Simulation summary

r2SCAN gives Cu₂LaNi₃ (P6/mmm, No. 191) (+2.4% equibiaxial strain in (0001)) a density of states within about 0.2 eV of the Fermi level of 0.559 states/eV per atom, an energy relative to the unstrained cell of 11.83 meV/atom and a mean in-plane stress, positive in tension of 5.285 GPa.